First-principles data

ZnFe$_2$MnN [P4/mmm], point defect $\mathrm{Cd_{Fe}}$, 1 in 12
functional: r²SCAN
DOS within ~0.4 eV of E$_F$: 0.476 states/eV per atom
spin polarisation in the vicinity of the Fermi level: -58.33 %
total spin magnetic moment of the cell: 45.17 Bohr magnetons
largest local magnetic moment (spin contribution): 3.209 Bohr magnetons

thortveitite-type scandium pyrosilicate, point defect $\mathrm{Cr_{Si}}$, 1 in 8
functional: BEEF-vdW
remark: doubtful
theoretical largest energy gap near the Fermi level: 1.577 eV

Hg$_7$Ag$_2$P$_8$Br$_6$ [C2/m], point defect $\mathrm{Pd_{Ag}}$, 1 in 4
functional: TASK
theoretical largest energy gap near the Fermi level: 0.597 eV
theoretical energy separation between the highest filled and lowest empty states: 0.000 eV

InZn$_2$LaMg [I$\bar{4}$m2]
functional: PBEsol
DOS within ~0.2 eV of E$_F$: 0.607 states/eV per atom
G$_H$: 38.95 GPa
Young's modulus (Voigt–Reuss–Hill average): 97.27 GPa
c$_{11}$: 111.8 GPa
c$_{12}$: 30.46 GPa
c$_{13}$: 48.99 GPa